Computed values

Crystal & Space group & System & Functional & Remark & Result \\
\hline
MgAg2Cd2 & C2/m & (11-2) surface & r2SCAN & on (11−2), nearest to Mg & dissociation barrier of adsorbed CO$_{2}$ (r2SCAN) 1.22 eV; energy barrier for dissociating gaseous CO$_{2}$ on the surface (r²SCAN) 0.651 eV; E$_{ads}$(dissociated CO$_{2}$, adjacent fragments, r2SCAN) 0.22 eV; E$_{TS}$(CO$_{2}$ dissociation, r²SCAN) 0.65 eV \\
hexagonal Fe$_{6}$ScSn$_{6}$ & #191 & (10-10) face & r2SCAN & on the ScFe2Sn2 side of (10−10), C next to Fe, O to Fe and Sc & dissociation barrier of adsorbed CO$_{2}$ (r2SCAN) 0.67 eV \\